Simulation summary

amorphous ternary oxide containing gallium and zinc in a mole ratio of 1 to 2, O atom (bonded to 1 Ga and 3 Zn at 1.91 to 2.04 Å), quenched structure 1, no defects
functional: LAK on r²SCAN geometries
remark: such values missed their lab check; a learned potential made the glass
¹⁷O C_Q: 1.71 MHz

ordered Hf₀.₅Zr₀.₅O₂ (space group Pc), point defect Hᵢ, polar orthorhombic phase, Hf and Zr in alternate (001) planes, charge 0, spin 1/2, about C1 symmetry, nucleus: O with 2 Hf at 2.12 to 2.27 Å and 2 Zr at 2.14 to 2.22 Å, 2.22 Å from the atom with the most spin
functional: r²SCAN on HSE06 geometries
remark: this charge is never the stable one; the sign means little, as η is near 1
CQ(¹⁷O): -1.14 MHz

amorphous InGaZnO4 of low density (5.24 g/cm³), Zn atom (bonded to 4 O; 3.74 Å from the defect) at an O vacancy (charge 0; the missing O was bonded to 1 In, 1 Ga and 1 Zn; nearest metals In at 1.4 Å, Ga at 1.4 Å, Zn at 2.6 Å, Zn at 3.4 Å and Zn at 3.5 Å)
functional: r2SCAN
remark: such values missed their lab check; a learned potential made the glass
C_Q(⁶⁷Zn): -16.9 MHz
asymmetry parameter η of the electric field gradient tensor: 0.66

O-covered Ir(111) (0.25 ML, fcc sites, 2×2), surface Ir atom (bonded to 9 Ir, and to C of the adsorbate; 1.1 Å below the adsorbate-free surface's top heavy atom; one of 2 alike) beside reacted InMe3 (split into CH3In (on Ir) and 2 × CH3 (on Ir)), at a coverage of 0.98/nm²
functional: r²SCAN+rVV10
remark: other products may be lower
minimum bond distance r_min(Ir–Ir): 2.70 Å
largest bond length d(Ir–Ir): 2.77 Å
Ir–C bond length to the adsorbate: 2.11 Å